DFT results

Compound; Symmetry; Method; Result
NbNiAuZn; P4mm; r2SCAN meta-GGA; "Nb 4d partial density of states at the Fermi level per eV per Nb atom 1.15; Ni 3d partial density of states at the Fermi level per eV per Ni atom 0.80; Au 5d partial density of states at the Fermi level per eV per Au atom 0.13; Zn 3d partial density of states at the Fermi level per eV per Zn atom 0.008"
In2Sn2O7; Fd-3m; r2SCAN meta-GGA; "electron density-of-states effective mass 0.19 m₀; effective density of states in the conduction band at room temperature 2e+18 per cm³; E_CB2 − E_CB1 3.55 eV; hole mass 1.5 m₀; density of states effective mass of holes 3.7 m₀; NV (300 K) 1.8e+20 per cm³"
Nb6NiIr; Pm-3; r2SCAN meta-GGA; "R at λ = 450 nm 65 %; R at λ = 550 nm 66 %; R at λ = 633 nm 66 %; R at λ = 650 nm 66 %"
CaMg2Cu; P4/nmm; r2SCAN meta-GGA; "unscreened free-carrier plasma energy ħω_p 5.64 eV; position of the lowest plasmon resonance 10.41 eV; LSPR quality factor −ε′/ε″ (λ = 633 nm) 1.8; solar-weighted absorptance of an optically thick sample 19 %; fraction of daylight transmitted by a 10-nm-thick film 38 %; width of the energy range where the principal components of Re ε differ in sign 0.00 eV"
Se3S2; Cc; r²SCAN+rVV10 shifted to the HSE06 gap; "refractive index along the b axis at 589 nm 2.35; principal index of refraction at λ = 589 nm with vibration direction 26° from c 2.72; refractive index n at 51° from [100] (λ = 589 nm) 2.90"
YAuAl4; Cmcm; r2SCAN meta-GGA; "average Y Bader charge 1.51 e; average Au Bader charge -3.67 e; average Al Bader charge 0.54 e"
Au3InGaSb; P21/m; r2SCAN meta-GGA; "unscreened free-carrier plasma energy ħω_p 6.05 eV; minimum Drude plasma frequency over polarization directions 4.70 eV; position of the lowest plasmon resonance 11.66 eV; LSPR quality factor −ε′/ε″ (λ = 633 nm) 1.1; solar-weighted absorptance of an optically thick sample 21 %; fraction of daylight transmitted by a 10-nm-thick film 18 %"
ScRh6Ga5; Cmmm; r2SCAN meta-GGA; "3d-projected electron count per Sc site in the occupied bands 1.8; mean energy of the filled scandium 3d states measured from the Fermi level -3.42 eV; 4d-projected electron count per Rh site in the occupied bands 8.4; mean energy of the filled rhodium 4d states measured from the Fermi level -3.24 eV; 4s-projected electron count per Ga site in the occupied bands 1.0; mean energy of the filled gallium 4s states measured from the Fermi level -8.14 eV"
ScRh2Si; I4/mmm; r2SCAN meta-GGA; "spectral position of the reflectivity minimum 390 nm; reflectance at the dip 40 %"
Sr4Mo3O10; Immm; r²SCAN+U; magnetic moment 0.00 μB/atom
SrAu9In2; R-3m; r2SCAN meta-GGA; "R at λ = 450 nm 58 %; R at λ = 550 nm 56 %; R at λ = 633 nm 59 %; R at λ = 650 nm 62 %"
Ba3Ga2TiO8; P-3m1; r2SCAN meta-GGA; "elastic shear modulus 57.3 GPa; elastic modulus (E) 147 GPa; negative ratio of transverse to axial strain 0.28; D_calc 5.82 g/cm³; B 113 GPa; universal anisotropy index A^U 0.75"